DFT results

## MgMnP [P4/nmm], Ag substitutional on Mg (AgMg), 1 in every 8 substituted
DFT-r2SCAN results
substitution energy: 1.14 eV

## zirconium diiodide (ZrI₂), neutral Zr vacancy defect (VZr) in a sheet, supercell of 36 atoms
DFT (LDA) results
remark: doubtful: the moment doesn't fit the electron count, so bands are partly filled on this k-mesh
calculated gap between filled and empty levels: 0.000 eV

## TaNbCrRu(110) surface [P4mm], 10.9 Å thick layer
MS-PBEl results
remark: doubtful: it includes the strain energy of another functional's geometry
surface energy: 2.95 J/m²

## MoCu₅(110) surface [P4/mmm], 9.0 Å thick layer
rMS-RPBEl results
remark: doubtful
density of states within about 0.2 eV of the Fermi level: 0.476 states/eV per atom

## NaTmS2O8 [P21/m], (010) surface, 6.9 Å film
DFT-r2SCAN results
electron affinity: 6.33 eV

## AgCuFe₂O₄ [P-6m2], neutral Cu on the Fe site (CuFe), 32 atoms per supercell, pure elements as reference
DFT-PBEsol results
remark: doubtful: it relaxed to a cell whose proportions differ from the given one's by over 8%
formation energy: 1.80 eV

## Ru₂Pt₂NiAl₅(110) surface [P4/mmm], 6.4 Å thick layer
DFT-HSE06 results
calculated band gap: 0.00 eV

## Ta2NbSb [P42/mmc], neutral Nb-on-Ta antisite, 32-atom cell
DFT-HSE06 results
density of states within about 0.4 eV of the Fermi level: 0.379 states/eV per atom

## TaRu₃ [P6₃/mmc]
MACE-MPA-0 (machine-learned potential) results
volume: 14.9 Å³ per atom

## half-Heusler TiFeTe, neutral Te on the Ti site (TeTi), 48 atoms per supercell, pure elements as reference
MS-PBEl results
remark: doubtful: it includes the strain energy of another functional's geometry
formation energy: 3.41 eV

## Mg₃Pt₇(100) surface [C2/m], 6.9 Å thick layer
DFT-PBEsol results
work function: 4.17 eV

## TeSe [P212121], (100) surface, 9.5 Å film
DFT-HSE06 results
calculated smallest direct gap: 1.048 eV
observed: bulk Se0.5Te0.5 (alloy, P3121): optical gap = 0.75 eV (approximate, nominal composition, optical absorption)

## As3Se4 [R-3m]
vdW-DF3-opt1 results
volume: 22.4 Å³ per atom

## ilmenite-type zinc metagermanate, Ni substitutional on Ge (NiGe), 1 in every 8 substituted
DFT-PBEsol results
substitution energy: 3.09 eV

## Ti₂TaCrN₃ [C2/m]
DFT-r2SCAN results
volume: 10.7 Å³ per atom

## Ta₃Mo₂Fe(101) surface [P4/mmm], 9.0 Å thick layer
DFT-HSE06 results
work function: 3.58 eV